Crystal & Case & Method & Remark & Result \\
\hline
O_i point defect near the interface of a-Al$_2$O$_3$ on a-InGaZnO$_4$ & 0.8 Å into the amorphous InGaZnO4 from interface 1, bonded to 1 O at charge +2, bonded to 1 Al + 1 Ga + 1 Zn at charge -2 & DFT-r2SCAN & one site in one model; a metastable level in HSE06; the glass itself may hold the carrier; the same calculation in HSE06 missed its lab check & ε(+1/0) − E$_{VBM}$, a-InGaZnO$_4$ 0.72 eV \\
an O vacancy with added H near the interface of amorphous SiO2 on amorphous InGaZnO4 (model 2) & 5.7 Å into the amorphous SiO2 from interface 2 & TASK & one site in one model; the passivant doesn't stay bonded at the defect; its depth differs with its charge; the same calculation in HSE06 missed its lab check & ε(+3/+1) − E$_{VBM}$, a-InGaZnO$_4$ 0.55 eV \\
O_i point defect near the interface of a-HfO$_2$ on a-InGaZnO$_4$ & charge-dependent bonding (+2: 3 Hf + 1 O, -2: 3 Hf), 3.9 Å within a-HfO$_2$ from interface 1 & DFT-r2SCAN & one site in one model; the glass itself may hold the carrier; includes a wider rearrangement of the stack; the defect moves or rebonds away from this site; not converged with the cell's size; its depth differs with its charge; the same calculation in HSE06 missed its lab check & ε(+1/-2) − E$_{VBM}$, a-InGaZnO$_4$ 1.04 eV \\